Computed values

According to GLLB-SC, K2SeBr6 (space group Fm-3m) (+1% biaxial strain in the (001) plane, other dimensions held) has a CBM effective mass of 0.39 m₀.